DFT results

Mo6SiAs (Pm-3) was studied in DFT-PBE, where its DOS near EF (about ±0.2 eV) equals 0.512 states/eV per atom. Within DFT-PBEsol, FeAl2O4 (Fd-3m) is found to have a maximum spin magnetic moment on a single atom of 3.450 μB. Within rVV10, W2MoS6 (P3m1) is found to have an average volume per atom of 18.5 Å3/atom. Within DFT-PBE, TiW3 (P2/m) (+1.5% uniaxial strain along [001], other dimensions held) is found to have a DOS near EF (about ±0.2 eV) of 0.881 states/eV per atom, a strain-induced change in total energy of 4.124 meV/atom and a uniaxial stress (tension positive) of 5.235 GPa. Within DFT-PBE, Nb3W4 (Cm) (+3% shear strain between [010] and [001]) (remark: doubtful: the differences between the cells may be largely numerical noise or rounding) is found to have a DOS near EF (about ±0.2 eV) of 0.552 states/eV per atom. Within MACE-MPA-0 (machine-learned potential), Ta2Nb3N5 (Immm) is found to have a formation enthalpy of -0.94 eV per atom. Within HSE06@PBE, Zn2SeTe (P3m1) (+1% biaxial strain in the (0001) plane) is found to have a computed Eg of 1.37 eV. When unstrained ZnSe0.5Te0.5 (alloy, F-43m) is measured, the band gap is 2.12 eV. MgCdSn2Se4 (Cmmm) (-0.8% uniaxial strain along [001]) was studied in SevenNet-l3i5 (machine-learned potential), where its average volume per atom equals 24.9 Å3/atom.